DFT results

Task: estimate the DFT (PBE) result for NaLaTi2O6 in Pmm2 (at 10 GPa) (remark: doubtful).
Answer: harmonic mean of the directional hole effective masses 1.153 m₀

Task: estimate the MACE-MPA-0 (machine-learned potential) result for AuCuSn2 in P-6m2 (+1.6% biaxial strain in the (0001) plane).
Answer: energy relative to the unstrained structure 3.886 meV atom⁻¹ and average of the two in-plane principal stresses (tension taken as positive) 1.778 GPa

Task: estimate the WC result for cubic Fe1 Mo4 S8 in F$\bar{4}$3m, No. 216 (remark: doubtful: it includes the strain energy of another functional's geometry).
Answer: formation enthalpy -0.84 eV per atom

Task: estimate the SCAN result for orthorhombic CrVO$_4$ (-0.5% uniaxial strain along [001]).
Answer: electron effective mass 1.11 m₀

Task: estimate the PBE+D3(BJ) result for hexagonal S1 Se1 W1 in P$\bar{6}$m2, No. 187.
Answer: average volume per atom 18.6 Å³/atom

Q: What does DFT (r2SCAN) give for monoclinic Cd2 O7 P2 in C2/m, No. 12 (at 3 GPa)?
A: The electron effective mass is 0.43 m₀.

Q: What does PET-OMat-S (machine-learned potential) give for orthorhombic Cd1 Se1 Te1 Zn1 in Pmm2, No. 25 (-1% uniaxial strain along [010])?
A: The energy relative to the unstrained structure is 0.467 meV atom⁻¹ and the uniaxial tensile stress (negative in compression) is -0.515 GPa.

Task: estimate the DFT (r2SCAN) result for orthorhombic Ge1 O8 Si2 Ti1 in Immm, No. 71 (-1% biaxial strain in the (100) plane).
Answer: d$_{max}$ from O to its first coordination shell 1.935 Å and lattice strain perpendicular to the (100) planes 0.648 %